Simulation summary

formula & space group & case & theory & remark & result \\
\hline
ordered Li0.5Na0.5NbS3 & Pmm2, orthorhombic & - & vdW-DF3-opt2 & - & volume per atom 24.4 A^3/atom \\
ordered ZnS0.75Te0.25 & R3m, rhombohedral & - & HSE06 & - & calculated Eg^dir 1.208 eV \\
Hg3Zn2Te5 & Imm2 & - & B3LYP & - & calculated VBM–CBM gap 0.86 eV \\
Pt2Sn & I4/mmm, tetragonal & - & rev-vdW-DF2 & - & density of electronic states g(E) within roughly 0.2 eV on either side of the Fermi level 0.359 states/eV per atom; average electron speed at the Fermi level 10.27 10⁵ m/s \\
LaZrN2 & R-3m & - & r2SCAN & - & ρ 7.331 g/cm^3; nearest-neighbor distance averaged over all atoms 2.377 Å; lattice parameter a 3.384 Å; c-axis length 17.69 Å; ⟨dNN⟩ (La site, 6-fold coordination) 2.616 Å \\
ZnHg4SSeTe3 & Cm & - & r2SCAN & without LO-TO splitting & highest-frequency Γ mode without LO–TO splitting 233 1/cm \\
ordered Ba0.5Ca0.5PtO3 & Amm2, orthorhombic & - & PBEsol & - & volume per atom 12.4 A^3/atom \\
AgHg2GaS4 & I-42m, tetragonal & - & HISS+SOC & - & effective mass of electrons 0.15 m₀ \\
Rb2MgO2 & Ibam, orthorhombic & - & PBEsol & - & static relative permittivity 14.5 \\
ordered Zr0.5Ti0.5ZnSi2 & P4mm, tetragonal & - & r²SCAN+SOC & - & E_f -0.39 eV/atom \\
W3Ga & Pm-3n, cubic & - & PET-OMAD-S (machine-learned potential) & - & longitudinal wave velocity of the polycrystalline aggregate 4.861 km s⁻¹; polycrystalline shear wave velocity 2.569 km s⁻¹; Debye temperature derived from elastic moduli 345.4 K \\
LaLuAg2Cu2Zn6 & Imm2, orthorhombic & -0.8% (010) biaxial strain & SevenNet-l3i5 (machine-learned potential) & - & lowest zone-center optical phonon frequency (negative if imaginary) 42.09 1/cm \\